Simulation summary

Crystal; Space group; System; Method; Mean isomer shift against CaSnO3 or SnO2 [mm/s]
Eu5 S12 Sn3; Pmc2_1; 119Sn Mössbauer effect; r²SCAN; 1.19